Simulation summary

amorphous Ga-Zn oxide (Ga:Zn = 1:5), O atom (of a hydroxyl; neighbours Zn at 1.98 Å (which has 4 O), Ga at 2.04 Å (5 O); H at 0.970 Å; 0.97 Å from the defect) at interstitial H (charge -1; as a hydroxyl; nearest metals Zn at 2.4 Å, Zn at 2.4 Å, Zn at 2.5 Å, Ga at 2.6 Å and Zn at 2.8 Å); r2SCAN (remark: not checked against measurements; a learned potential made the glass; metals trap two of the electrons, and in HSE06 such forms are almost never as stable as charge +1; without the cell's charged background, about 0.2 eV higher per unit of positive charge; with the core hole its sign may differ); initial-state O 1s binding-energy shift (relative to its element's mean in the defect-free film) 0.30 eV; initial-state O 1s binding-energy shift (relative to the same atom without the defect) 0.32 eV
gas-phase abstraction Rh(EtCp)(chd) + F → Rh(cyclo[C(CHCH3)CHCHCHCH])(chd) + HF, chd: 1,3-cyclohexadiene; transition-state theory with Eckart tunneling on ωB97M-V//ωB97X-D3(BJ) (remark: not checked against measurements; in ωB97M-V at 300 °C it's limited by collisions, so only an upper bound; overstated, as the saddle lies below the reactants); log10 of the rate constant in cm³ molecule⁻¹ s⁻¹ (100 °C, high-pressure limit) -9.3; log10 of the rate constant in cm³ molecule⁻¹ s⁻¹ (200 °C, high-pressure limit) -9.2; log10 of the rate constant in cm³ molecule⁻¹ s⁻¹ (300 °C, high-pressure limit) -9.2; log10 of the rate constant in cm³ molecule⁻¹ s⁻¹ (400 °C, high-pressure limit) -9.2
IGZO (InGaZnO4) [P2/m], tungsten–fluorine defect pair (W_In–F_O), ordered cation arrangement, In site coordinated by 6 O (mean bond 2.19 Å), O site coordinated by 1 Ga + 3 In (mean bond 2.15 Å), magnetization 1 μB in the +3 charge state and 2 μB in the +2 charge state; r2SCAN (remark: the pair isn't bound at some charges); mass-weighted displacement ΔQ between the charge states (+3/+2) 3.74 amu^½ Å; largest displacement of an atom between the charge states (+3/+2) 0.31 Å
dissociation of adsorbed SiH(CH3)3 into adsorbed Si(CH3)3 and H on O-precovered Ru(0001) (9.8 O atoms per nm²), surface cell area 1.02 nm²; rev-vdW-DF2 (remark: this method missed its lab check on clean surfaces' barriers); activation barrier from the adsorbed reactant 0.27 eV
an O vacancy with added NH near the interface of amorphous HfO2 on amorphous InGaZn4O7, 0.6 Å into the amorphous InGaZn4O7 from interface 1; r2SCAN (remark: one site in one model; the passivant doesn't stay bonded at the defect; its depth differs with its charge; this method missed its lab check); O-H bond length (charge state +6) 0.992 Å; harmonic O-H stretch wavenumber (charge state +6) 3205 cm-1; anharmonic O-H stretch wavenumber (charge state +6) 2870 cm-1; harmonic O-D stretch wavenumber (charge state +6) 2334 cm-1; anharmonic O-D stretch wavenumber (charge state +6) 2158 cm-1
hexagonal lanthanum oxide [P-3m1], vacancy–strontium defect pair (V_O–Sr_La), charge 0, spin 1/2, on the O site with 6 La at a mean 2.73 Å, about Cs symmetry, nucleus: La with 6 O at 2.30 to 2.71 Å, 4.12 Å from the atom with the most spin, mean of 2 alike; r2SCAN on HSE06 geometries; net spin on the atom (in its Voronoi cell) 0.119 electrons
V_O–S complex near the a-HfO2/a-In2O3 interface, 6.5 Å from interface 1 on the amorphous In2O3 side; r2SCAN (remark: one site in one model; a lower structure may be missing; not checked against measurements); passivation reaction energy (negative if exothermic) exchanging atoms with orthorhombic S8 (Fermi level at mid-gap of amorphous In2O3) 0.26 eV; passivation reaction energy (negative if exothermic) from H2S, releasing H2 (Fermi level at mid-gap of amorphous In2O3) 0.54 eV
monoclinic hafnium oxide [P21/c], tin–sulfur defect pair (Sn_Hf–S_O), charge +1, spin 1/2, on the O site with 3 Hf at a mean 2.08 Å, about C1 symmetry, nucleus: Hf with 6 O at 2.06 to 2.18 Å and 1 S at 2.48 Å, 2.48 Å from the atom with the most spin; HSE06 (remark: this charge is never the stable one; the isotropic part lacks core polarization); principal ¹⁷⁷Hf hyperfine value (smallest in size) -9.26 MHz; principal ¹⁷⁷Hf hyperfine value (middle in size) -10.1 MHz; principal ¹⁷⁷Hf hyperfine value (largest in size) -11.6 MHz